Computed values

Mo3Cr [Immm]; SevenNet-0 (machine-learned potential) (remark: without LO-TO splitting); highest Γ-point phonon frequency: 213 cm⁻¹
tetragonal zircon bismuth vanadium tetraoxide [I41/amd], +1.6% (001) biaxial strain; LDA; theoretical direct gap Eg,dir: 2.612 eV
GaAlAsSb [Pmm2], -0.5% biaxial strain in the (001) plane; r2SCAN; theoretical direct gap Eg,dir: 0.672 eV
Ca3NiAl3Si2 [P-62m]; MACE-MPA-0 (machine-learned potential) (remark: without LO-TO splitting); highest Γ-point phonon frequency: 297 cm⁻¹
AuPtAg10 [Fmmm]; PBEsol; volume per atom: 16.5 Å^3/atom
SnZrHfS6 [R3], fixed HfTiSnS6 cell; HSE06+D3(BJ); theoretical direct gap Eg,dir: 1.955 eV
Al3AgAs2Te2 [P-4m2]; PBEsol+D3(BJ); G_VRH: 23.32 GPa; Hill-averaged Young's modulus: 62.52 GPa; stiffness matrix element C11: 106.1 GPa; stiffness matrix element C12: 33.99 GPa; stiffness matrix element C13: 54.18 GPa
Sn3Zn4GeN8 [P1], 10 GPa; r2SCAN; lowest ω_opt(Γ) (< 0 if imaginary): 100.5 cm⁻¹
trirutile zinc tantalate; PBEsol; lowest ω_opt(Γ) (< 0 if imaginary): 33.80 cm⁻¹; one-third of the trace of the high-frequency dielectric tensor: 5.650; directionally averaged long-wavelength refractive index: 2.377; Δn (ne − no): 0.079
CdSr2O3 [I4/mmm], 8 GPa; MACE-MPA-0 (machine-learned potential); volume per atom: 15.1 Å^3/atom
Mn3Al2Hf [P4/mmm]; rMS-RPBEl; formation energy from the elements: -0.18 eV per atom
Zn2MgS3 [P3m1], under biaxial strain of +1% in the (0001) plane, other dimensions fixed; PET-OMat-S (machine-learned potential); energy difference ΔE with respect to the unstrained lattice: 1.965 meV/atom; mean biaxial stress (tension positive): 1.451 GPa